Q: What does rev-vdW-DF2 give for GaInPd2 (Fm-3m)?
A: The energy of formation is -0.46 eV per atom.

Q: What does LDA (VWN) give for AsBaFeO6 (P312) (in the BaRuAsO6 lattice)?
A: The calculated band gap is 0.19 eV.

Q: What does HSE06 give for CuGa2LiSe4 (I-42m)?
A: The volume is 22.5 Å³ per atom.

Task: estimate the PBEsol result for Al3As2BN2 (Cm).
Answer: volume 13.9 Å³ per atom

Q: What does LDA give for CdSc2 (P6_3/mmc)?
A: The volume is 21.2 Å³ per atom.

Task: estimate the PBEsol result for GePSbZn (Cc).
Answer: hole mass (harmonic mean over directions) 0.096 m_e, shear modulus (Hill average) 38.06 GPa, Young's modulus (Hill average) 95.66 GPa, highest zone-centre vibration of the computed cell 353.9 cm⁻¹, Poisson's ratio (Hill average) 0.257 and longitudinal speed of sound in a polycrystal 4.756 km/s

Q: What does r²SCAN give for As3In4N (R3m)?
A: The volume is 25.1 Å³ per atom.

Q: What does r²SCAN give for HfZr2 (P-6m2)?
A: The resistivity times mean free path, ρλ (in the basal plane) is 12.93 10⁻¹⁶ Ω m² and the resistivity times mean free path, ρλ (along c) is 15.67 10⁻¹⁶ Ω m².

Task: estimate the LAK result for VMo (Cmmm) (on the lattice of VAl).
Answer: density of states within about 0.2 eV of the Fermi level 1.170 states/eV per atom and mean Fermi velocity 4.046 10⁵ m/s

Q: What does PBEsol give for Cu2InGaS4 (I-4)?
A: The shear modulus (Hill average) is 31.34 GPa, the Young's modulus (Hill average) is 83.32 GPa, the highest zone-centre vibration of the computed cell is 338.4 cm⁻¹, the energy of mixing from CuInS2 and CuGaS2 in the I-42d structure is 3.881 meV/atom, the Poisson's ratio (Hill average) is 0.329 and the longitudinal speed of sound in a polycrystal is 5.128 km/s.

Task: estimate the HSE06 result for KAlO3 (P4mm).
Answer: volume 14.0 Å³ per atom

Task: estimate the optB88-vdW result for HfSeTe3Zr (Cm).
Answer: density of states within about 0.4 eV of the Fermi level 0.228 states/eV per atom

Task: estimate the HSE06 result for Sc2RuPd (Fm-3m).
Answer: density of states within about 0.2 eV of the Fermi level 0.258 states/eV per atom and mean Fermi velocity 6.042 10⁵ m/s

Q: What does r²SCAN give for NiSiTa (C2/m)?
A: The energy of formation is -0.62 eV per atom.

Q: What does r²SCAN give for NaBaAgSnTe2S2 (C2)?
A: The mean electron mass is 0.57 electron masses.

Q: What does HSE06 give for In3Pd3Pt3Sc2Zr (Imm2) ((100) biaxial strain, ε = -2%)?
A: The density of states within about 0.4 eV of the Fermi level is 0.401 states/eV per atom, the energy relative to the unstrained cell is 10.90 meV/atom and the mean in-plane stress, positive in tension is -5.214 GPa.

Q: What does r²SCAN give for PdSe2 (Pnnm)?
A: The density of states within about 0.2 eV of the Fermi level is 0.531 states/eV per atom, the Drude plasma energy (mean over directions) is 4.478 eV and the resistivity times mean free path, ρλ (mean over directions) is 13.99 10⁻¹⁶ Ω m².

Q: What does PET-OMat-S (machine-learned potential) give for Ge3Si5Sn2 (R3m)?
A: The bulk modulus is 62 GPa.

Task: estimate the M11 result for Al2Cd2GeN6Si (P1).
Answer: calculated band gap 8.50 eV

Q: What does PET-MAD-S 1.6 (machine-learned potential) give for C2In2TiV3 (P3m1)?
A: The elastic constant C44 is 93.92 GPa, the Poisson's ratio (Hill average) is 0.227, the longitudinal speed of sound in a polycrystal is 6.032 km/s, the transverse speed of sound in a polycrystal is 3.584 km/s and the elastic Debye temperature is 493.6 K.

Task: estimate the r²SCAN result for Ba4O5Pb (I4) ((001) biaxial strain, ε = +3%) (remark: without LO-TO splitting).
Answer: top optical phonon 398 cm⁻¹

Q: What does SevenNet-0 (machine-learned potential) give for Cu8Ge (I4/mmm)?
A: The shear modulus (Hill average) is 27.68 GPa, the Young's modulus (Hill average) is 77.62 GPa, the elastic constant C11 is 180.9 GPa, the elastic constant C12 is 99.83 GPa, the elastic constant C13 is 118.8 GPa and the elastic constant C33 is 156.6 GPa.

Task: estimate the r²SCAN result for B2Ir2LuN (I4/mmm).
Answer: density of states within about 0.4 eV of the Fermi level 0.181 states/eV per atom and highest zone-centre vibration of the computed cell 1209 cm⁻¹

Q: What does r2SCAN+D3(BJ) give for 1T-HfSe2 (P-3m1)?
A: The volume is 25.1 Å³ per atom.

Task: estimate the r²SCAN result for Br2Cl2Cs2I2S (Fmmm).
Answer: energy of formation -1.10 eV per atom

Q: What does r²SCAN give for AlN2Sc (P4/mmm) ((001) biaxial strain, ε = +1.2%) (remark: without LO-TO splitting)?
A: The top optical phonon is 663 cm⁻¹.

Task: estimate the HSE06 result for phenacite-type Ge3N4.
Answer: calculated band gap 3.84 eV

Q: What does HSE06 give for CdPdAu6 (I4/mmm) (at 4 GPa)?
A: The lowest optical phonon at the zone centre (negative if imaginary) is 60.73 cm⁻¹.

Task: estimate the r²SCAN result for Ba2Cl2FH (P-4m2) (remark: doubtful).
Answer: hole mass (harmonic mean over directions) 3.864 m_e

Task: estimate the PBEsol result for Cl3CsGa (P-1) (remark: doubtful).
Answer: lattice constant a 6.190 Å and mean distance from Cl to its nearest neighbour 2.243 Å

Task: estimate the r2SCAN+rVV10 result for ScVO4 (Cmcm).
Answer: energy of formation -3.16 eV per atom

Q: What does HSE06 give for Nb5W3 (R32)?
A: The energy of formation is 0.16 eV per atom.